{"formula": "Si(100)-(2×1), with one H on each dimer atom", "case": "reaction Si-H* + GeH4 → Si-GeH3* + H2, 1.18 nm² cell", "xc": "r2SCAN+rVV10", "remark": "this method missed its lab check on barriers; a lower path may exist", "activation barrier (from the adsorbed state) [eV]": 2.35, "transition-state energy (relative to the separated reactants) [eV]": 2.16}
{"formula": "(101)-oriented α-cristobalite SiO2 with 4.9 single surface silanol groups per square nanometer", "case": "etch step (*O)2SiF2 + CHF3(g) → (*O)SiF3 + *OCHF2 (CHF3 breaking the Si-O back bond; once the site has reacted with 1 HF), 1.63 nm² cell", "xc": "HSE06-D3(BJ)//r2SCAN+rVV10 with a ωB97M-V cluster correction", "remark": "r2SCAN+rVV10 missed its lab check on barriers", "activation barrier (from the adsorbed state) [eV]": 2.52, "transition-state energy (relative to the separated reactants) [eV]": 2.27, "reverse barrier [eV]": 2.21, "overall barrier (largest rise from any state to a later one) [eV]": 2.52}
{"formula": "a-Al2O3 (7.2 OH/nm²)", "case": "reaction iPrOH → OiPr* + H* (by O-H scission; iPrOH = isopropanol), 1.11 nm² cell", "xc": "ωB97M-V//r2SCAN+rVV10", "remark": "r2SCAN+rVV10 missed its lab check on barriers; one patch of a glass that a learned potential made; the slab has a lower form", "activation barrier (from the adsorbed state) [eV]": 0.68, "transition-state energy (relative to the separated reactants) [eV]": -0.58}
{"formula": "bare Si0.5Ge0.5(100), with buckled dimers (p(2×2))", "case": "reaction SiH2Cl2 → SiH2Cl* + Cl*, 1.22 nm² cell", "xc": "HSE06-D3(BJ)//r2SCAN+rVV10", "remark": "r2SCAN+rVV10 missed its lab check on barriers; a lower path may exist; a lower, reacted state exists; one random arrangement of the alloy", "activation barrier (from the adsorbed state) [eV]": 0.14}
{"formula": "4H-SiC(000-1) with single-bilayer steps and hydrogen passivation everywhere but the reaction site", "case": "reaction SiH3CH3(g) → SiH2CH3* + H* (dissociative adsorption; SiH2CH3 goes to the C atom and H to the Si atom) at an atom of a step's edge and the lower terrace's nearest (bare Si and bare C), 2.62 nm² cell", "xc": "HSE06-D3(BJ)//r2SCAN+rVV10", "remark": "r2SCAN+rVV10 missed its lab check on barriers; a barrierless path may exist; a lower path may exist; the saddle may be that of another motion", "activation barrier (from the adsorbed state) [eV]": 0.01, "transition-state energy (relative to the separated reactants) [eV]": -0.89, "reverse barrier [eV]": 2.26, "overall barrier (largest rise from any state to a later one) [eV]": 0.01}
{"formula": "(001) SnF4 surface", "case": "ligand transfer F* + BCl3 → Cl* + BFCl2, which hands Cl to a top Sn atom (originally bonded to 6 F), 1.65 nm² cell", "xc": "r2SCAN+rVV10", "remark": "this method missed its lab check on barriers", "activation barrier (from the adsorbed state) [eV]": 0.48, "transition-state energy (relative to the separated reactants) [eV]": 0.17, "reverse barrier (from the adsorbed products) [eV]": 1.42, "overall barrier (largest rise from any state to a later one, desorption included) [eV]": 0.48}
{"formula": "bare (-111) surface of monoclinic HfO2", "case": "etch step HF(g) → F (on 1 Hf) + H (on 1 O) (HF splitting its H-F bond, starting over Hf and O), 1.31 nm² cell", "xc": "r2SCAN+rVV10", "remark": "not checked against measurements; no saddle was found; the barrier from the intact adsorbed state is unknown", "activation barrier (from the start of the path) [eV]": 0.00}
{"formula": "bare (100) face of TiN", "case": "reaction Si2Cl6 → SiCl3* + SiCl3*, 1.16 nm² cell", "xc": "optB88-vdW//r2SCAN+rVV10", "remark": "r2SCAN+rVV10 missed its lab check on barriers; the adsorbed molecule has a nearly broken bond", "activation barrier (from the adsorbed state) [eV]": 0.53}